First-principles data

Calculations on TiPtSO3 (space group Cm) with SevenNet-0 (machine-learned potential) (remark: doubtful: the cell and its end members may not have kept one structure) yield an energy of mixing from TiPtO4 and TiPtS4 in the I41md structure of 73.63 meV/atom. With hybrid DFT (HSE06), we obtain for Ti2Pt2S5O3 (space group Cm) (remark: doubtful: it includes the strain energy of another functional's geometry) an energy of mixing from TiPtO4 and TiPtS4 in the I41md structure of -5.268 meV/atom.